{"compound": "near-interface V_O–H defect in the a-Al2O3/β-Ga2O3(-201) stack", "system": "3.3 Å into the β-Ga2O3 from interface 1", "method": "r²SCAN", "remark": "one site in one model; a metastable level in HSE06; the passivant doesn't stay bonded at the defect; the same calculation in HSE06 missed its lab check", "transition level above valence band of β-Ga2O3 (+3/+2) [eV]": 2.12, "transition level above valence band of β-Ga2O3 (+2/+1) [eV]": 0.38}